HSE gives InAlGa2As2Sb2 (Pm) (remark: doubtful: it includes the strain energy of another functional's geometry) an excess enthalpy over a mechanical mixture of Pm InGa3As2Sb2 and Pm InAl3As2Sb2 of 1.292 meV/atom.